Computed values

Task: estimate the r2SCAN with HSE06 band edges result for Si vacancy in Mg2GeSiN4 (Pmn21) (remark: further charges may be stable).
Answer: transition level above valence band (+4/+3) 0.04 eV, transition level below conduction band (+4/+3) 3.92 eV, transition level above valence band (+3/+2) 0.32 eV, transition level below conduction band (+3/+2) 3.65 eV, transition level above valence band (+2/+1) 1.19 eV and transition level below conduction band (+2/+1) 2.78 eV

Task: estimate the HSE result for P substituting for Si in hafnon (HfSiO4) (remark: some electrons of P_Si(-3) may be the host's own).
Answer: transition level above valence band (-1/-3) 6.49 eV and transition level below conduction band (-1/-3) 0.75 eV

Task: estimate the r2SCAN with HSE06 band edges result for interstitial H in Y3TaO7 (C2221).
Answer: transition level above valence band (+1/-1) 3.20 eV and transition level below conduction band (+1/-1) 1.95 eV

Task: estimate the r2SCAN with HSE06 band edges result for O vacancy in Bi2TeO6 (P21/c) (site 4e at 0.14 0.09 0.22) (remark: further charges may be stable).
Answer: transition level above valence band (+2/0) 2.18 eV and transition level below conduction band (+2/0) 2.73 eV